formula	symmetry	functional	atomic volume [A^3/atom]
Fe13Pt3	Amm2	DFT-r2SCAN	13